Computed values

tetragonal Ti₆FeNi [I4/mmm, #139]; DFT-r2SCAN; Vzz(Fe) -1.43 ×10²¹ V/m²; asymmetry parameter of the electric field gradient at Fe 0.00; Vzz(Ni) 1.94 ×10²¹ V/m²; asymmetry parameter of the electric field gradient at Ni 0.00; size of the Ni NMR quadrupolar coupling CQ 7.59 MHz; highest zero-field quadrupole resonance frequency of the Ni nuclei 3.80 MHz
Mg2MoRh5B2 [P4/mbm]; DFT-r2SCAN; ⟨q_Bader⟩(Mg) 1.63 e; ⟨q_Bader⟩(Mo) 0.70 e; ⟨q_Bader⟩(Rh) -0.79 e; ⟨q_Bader⟩(B) -0.02 e
trigonal BaGaIrO₆ [P312, #149]; DFT-r2SCAN; electron band mass 21.00 mₑ
MgCdTe2 [I-42d]; DFT-HSE06; calculated Eg^dir 2.45 eV; calculated band gap including spin-orbit coupling 2.16 eV; calculated smallest direct gap including spin–orbit coupling (SOC) 2.16 eV
Fr2TlInBr6 [Fm-3m]; r2SCAN+rVV10; Tl 6s orbital occupancy per atom 1.9; occupied Tl 6s band center relative to the valence band maximum -3.64 eV; Tl 6p orbital occupancy per atom 1.0; In 5s orbital occupancy per atom 0.9; occupied In 5s band center relative to the valence band maximum -6.40 eV; In 5p orbital occupancy per atom 1.5
orthorhombic GeHSe [Immm, #71]; r2SCAN+rVV10; volume 21.1 A^3/atom
rhombohedral Tl₄La₃YS₈ [R3̄m, #166]; r2SCAN with spin–orbit coupling; valence-band spin-splitting energy 0.00 meV; VB spin-splitting coefficient α 0.00 eV Å; SOC-induced conduction-band spin splitting 0.00 meV; spin-splitting strength α in the conduction band 0.00 eV Å
orthorhombic CaZnOSe [Cmc2₁, #36]; DFT-HSE06; calculated Eg^dir 3.21 eV; calculated band gap including spin-orbit coupling 3.18 eV